formula  space group  system  method  calculated band gap [eV]
Ca2Pt2GaSn3  Cm  at 1 GPa  r2SCAN+SOC  0.00
Cd₆ZnS₂Se₅  R3m  -3.6% equibiaxial strain in (0001)  hybrid DFT (HSE06)  1.47
HfIr₆Ge₆  P6/mmm  -  DFT-PBEsol  0.00
BaSrRu₂Rh₄In₈  P2/m  -  hybrid DFT (HSE06)  0.00
Bi₂TeO₆  Cmce  +2% [010] uniaxial strain, lateral dimensions fixed  DD-r2SCANH  3.16
BaRh₂S₆  P3̄1m  -  hybrid DFT (HSE06)  0.00
ZnSc₄As₄S  R3m  -0.5% strain applied along the [112̄0] axis  hybrid DFT (HSE06)  1.99
GdMgAsO  P4/nmm  -  hybrid DFT (HSE06)  1.67